Q: What does hybrid DFT (HSE06) give for O-deficient site (V_O) with 2 H added, close to the a-HfO<sub>2</sub>/a-SiO<sub>2</sub> interface (2.7 Å deep in a-HfO<sub>2</sub>, measured from interface 1) (remark: one site in one model; the passivant doesn't stay bonded at the defect; this method missed its lab check)?
A: The transition level above valence band of amorphous HfO2 (+4/+2) is 2.63 eV.

Q: What does HISS give for V_O with added H near the a-HfO<sub>2</sub>/a-Al<sub>2</sub>O<sub>3</sub> interface (5.5 Å deep in a-HfO<sub>2</sub>, measured from interface 1) (remark: one site in one model; the passivant doesn't stay bonded at the defect; includes a wider rearrangement of the stack; an unsure charge correction; the same calculation in HSE06 missed its lab check)?
A: The transition level above valence band of amorphous HfO2 (+3/+1) is 3.81 eV.